DFT results

Task: estimate the r²SCAN+rVV10 result for one CH4 molecule in densified a-SiO₂ (most favorable site in one cell, center to nearest glass atom 2.68 Å before insertion, shortest contact after insertion 2.35 Å for H–O) (remark: not checked against measurements; the glass is a bond-switching model).
Answer: solution energy (from the free gas, negative if bound) 0.03 eV and zero-point correction to the solution energy 0.11 eV

Q: What does r²SCAN give for an In atom (bonded to 6 O; 3.78 Å from the defect) at an O vacancy holding one H (charge -1; as H on metal; the missing O was bonded to 3 In and 1 Ga; nearest metals In at 2.0 Å, Ga at 2.1 Å, In at 2.5 Å, In at 3.3 Å and In at 3.6 Å) in a-In-Ga-O (cation ratio In:Ga = 3:1) (remark: not checked against measurements; a learned potential made the glass; it may ionize in a larger cell; metals trap two of the electrons, and in HSE06 such forms are almost never as stable as charge +1; includes a lasting rearrangement of the glass; without the cell's charged background, about 0.2 eV higher per unit of positive charge; with the core hole its sign may differ)?
A: The initial-state In 1s binding-energy shift (relative to its element's mean in the defect-free film) is -0.52 eV and the initial-state In 1s binding-energy shift (relative to the same atom without the defect) is -0.60 eV.

Q: What does optB88-vdW//rev-vdW-DF2 give for surface decomposition of AlCl₃* to AlCl₂* + Cl* on the Al termination of θ-CuAl₂(001) (remark: the same calculation in rev-vdW-DF2 missed its lab check)?
A: The activation barrier from the adsorbed reactant is 0.28 eV and the energy of the transition state relative to the gas-phase reactant is -1.64 eV.

Task: estimate the harmonic transition-state theory on RPBE//rev-vdW-DF2 result for the reaction RuCp2* → Ru(Cp)* + (Cp)* on Ru(0001) precovered with 7.5 NH per nm² (supercell area of 1.59 nm²) (remark: the barrier may be too high, as the path starts above the reactants' lowest state; DFT didn't follow the whole path; may be too fast, as any rise to the separated fragments isn't counted; the reactant is unbound in this method, so this means little).
Answer: log10 of the forward rate constant in s⁻¹ (200 °C) -18.0, log10 of the forward rate constant in s⁻¹ (300 °C) -12.7 and log10 of the forward rate constant in s⁻¹ (400 °C) -8.9

Q: What does PBEsol give for Sc/Ta co-substituted Pca2₁ ZrO₂ (Sc on 12.5% of cation sites, Ta on 12.5% of cation sites) (no applied stress, one SQS realization with cell contents Zr₂₄Sc₄Ta₄O₆₄) (remark: not checked against measurements)?
A: The mean optical permittivity is 5.57.

Q: What does PBE0-D3(BJ) give for gaseous Mn(mmp)2 (mmp: 1-methoxy-2-methyl-2-propoxo)?
A: The dipole moment is 2.55 D, the HOMO energy is -5.49 eV, the calculated HOMO-LUMO gap is 5.10 eV, the zero-point energy is 833.1 kJ/mol, the standard entropy at 298 K is 603 J/(mol K) and the harmonic wavenumber of the strongest infrared band is 1007 cm-1.

Q: What does transition-state theory on HSE06-D3(BJ)//r²SCAN+rVV10 give for MoO2Cl2 adsorbed on a full inhibitor layer of 1,2,4-triazole (bound by triazole + OH* → C2H2N3* + H2O; 2.7 per nm²), less one molecule per cell, on amorphous Al₂O₃ film surface with an areal OH density of 7.2/nm² (lateral cell area 1.11 nm², under 10 Pa of gas) (remark: not checked against measurements; one patch of a glass that a learned potential made; the slab has a lower form; with estimated vibrations)?
A: The log10 of the equilibrium fractional coverage by the intact molecule, ignoring reactions (400 °C) is -1.3.

Task: estimate the ωB97M-V/C-PCM//B3LYP-D4 result for Si-F cleavage by H₃PO₄(aq) in Si(OH)₃-F (associative pathway, 3 additional explicit waters, etchant concentration 1 mol/L) (remark: this method missed its lab check; the change with temperature is unreliable).
Answer: log10 of the Eyring rate per bond in s⁻¹ (80 °C, 1 mol/L of etchant) 0.5 and log10 of the Eyring rate per bond in s⁻¹ (160 °C, 1 mol/L of etchant) 0.6

Q: What does r²SCAN give for an ordered alloy formed by replacing 1 out of every 8 Si atoms with C in silicon (Fd3̄m) (cell formula Si₇C, SG P4̄3m, charge 0, shear plane (111), shear direction [112̄], other σij = 0)?
A: The shortest Si-Si distance (among the unstrained crystal's neighbours, at the highest stress) is 2.3 Å, the longest Si-Si distance (among the unstrained crystal's neighbours, at the highest stress) is 2.45 Å, the shortest Si-C distance (among the unstrained crystal's neighbours, at the highest stress) is 1.96 Å and the longest Si-C distance (among the unstrained crystal's neighbours, at the highest stress) is 2.01 Å.

Task: estimate the HSE06 result for interstitial O₂ in amorphous In-Zn-O (In:Zn = 1:1) (at a site beside a void where it rests at charge 0 as a triplet O2 molecule, with O bonded to Zn at 2.39 Å, and O bonded to Zn at 2.46 Å) (remark: a learned potential made the glass; not checked against measurements, and a related check on crystals missed; one site in one model; includes a lasting rearrangement of the glass).
Answer: transition level below conduction band (0/-2) 0.44 eV and transition level below conduction band (-1/-2) 0.26 eV

Task: estimate the detailed balance with unit sticking on rev-vdW-DF2 result for RhCl(PF₃)₂ adsorbed on the Rh(111) surface (remark: this method missed its lab check on binding energies).
Answer: log10 of the desorption rate constant in s⁻¹ (200 °C) -16.4, log10 of the desorption rate constant in s⁻¹ (300 °C) -10.4 and log10 of the desorption rate constant in s⁻¹ (400 °C) -6.2

Task: estimate the HSE06-D3(BJ)//r²SCAN+rVV10 with a ωB97M-V cluster correction result for the reaction Br* + H* → HBr(g) (recombinative desorption) at an atom of a step's edge and a top atom bonded to it (C-Br and Si-H) on otherwise H-terminated 4H-SiC(0001) with bilayer steps (2.62 nm² supercell) (remark: not checked against measurements).
Answer: reaction energy (to the separated products) 2.07 eV